First-principles data

The vacancy–Y complex (VAl–YAl) in w-aluminum nitride (charge -1, spin 1, about Cs symmetry, nucleus: Al with 4 N at 1.87 to 1.89 Å, 1.88 Å from the atom with the most spin, mean of 2 alike) was studied in PBEsol on HSE06 geometries (remark: the isotropic part lacks core polarization), where its ²⁷Al isotropic hyperfine coupling constant equals -9.04 MHz and its b(²⁷Al) = (A∥ − A_iso)/2 equals 0.65 MHz. Within DD-PBE0 on HSE06 geometries, the Zn–C complex (ZnAl–CAl) in corundum (alumina) (charge -1, spin 1/2, about C1 symmetry, nucleus: Al with 6 O at 1.75 to 2.06 Å, 3.1 Å from the atom with the most spin) (remark: the isotropic part lacks core polarization) is found to have a ²⁷Al isotropic hyperfine coupling constant of 21.3 MHz and a b(²⁷Al) = (A∥ − A_iso)/2 of 1.89 MHz.